Calculated properties

compound	functional	E_f [eV atom⁻¹]
orthorhombic BaPbO3	r2SCAN meta-GGA	-1.92